Calculated properties

According to HSE06, Au on Si's site next to interstitial C in diamond cubic Si (Fd-3m) (charge 0, spin 3/2, about Cs symmetry, nucleus: Si with 4 Si at 2.34 to 2.36 Å, 3.2 Å from the atom with the most spin, mean of 2 alike) (remark: a state with opposed spins is lower; the ground state is unsure) has a spin-up minus spin-down electron count in the atom's Voronoi cell of 0.034 electrons, an atomic s spin population ρs (PAW sphere) of 0.004 electrons, a site-projected net spin of p character (PAW sphere) of 0.012 electrons and a d contribution to the site's PAW-sphere spin magnetisation of 0.002 electrons.
According to DD-PBE0 on HSE06 geometries, a vacancy of N in beta-Si3N4 (P63/m) (charge -2, spin 1/2, on the N site with 3 Si at a mean 1.74 Å, about Cs symmetry, nucleus: Si with 4 N at 1.71 to 1.75 Å, 5.19 Å from the atom with the most spin, mean of 2 alike) has a spin-up minus spin-down electron count in the atom's Voronoi cell of 0.015 electrons.